| compound | space group | case | functional | remark | result |
|---|---|---|---|---|---|
| Pt1 Ta5 (110) | C2/m, no. 12 | slab thickness = 12.7 Å | DFT-PBEsol | - | γ$_{surf}$ 3.0 J/m2 |
| Ba3 Fe3 O14 Si2 Ta1 | P321, no. 150 | neutral Si$_\text{i}$ defect, supercell of 46 atoms | DFT-PBEsol | not the ground state | calculated HOMO-LUMO gap 0.000 eV |